Simulation summary

Se3TeTi2 (P3m1) (using the Mo2Se3Te cell parameters) was studied in r²SCAN+rVV10, where its average distance from each atom to its closest neighbor equals 2.562 Å and its mean bond length between the Ti site and its 6 nearest neighbours equals 2.587 Å. Fe3Ge (Fm-3m) (+1.5% uniaxial strain along [111], other dimensions held) was studied in DFT-PBEsol, where its average distance from each atom to its closest neighbor equals 2.444 Å, its minimum distance from Ge to its nearest neighbors equals 2.444 Å and its distance from Ge to its farthest first-shell neighbor equals 2.477 Å.